compound  symmetry  case  theory  result
Rb3InO3  C2/m  -  r²SCAN  formation energy -1.52 eV atom⁻¹
Ca$_6$Ni$_2$Sn  #71  -  r²SCAN  resistivity × MFP, worst axis 66.8 ×10⁻¹⁶ Ω m²
Ca$_2$Au$_3$Ga$_2$  #63  -  r²SCAN  color coordinate L* 79; redness (a*) 1; CIELAB b* 3; chroma (C*$_{ab}$) 3
Mg9Sn5  R-3  119Sn Mössbauer spectrum  r²SCAN  mean IS (vs. CaSnO$_3$ or SnO$_2$) 1.91 mm/s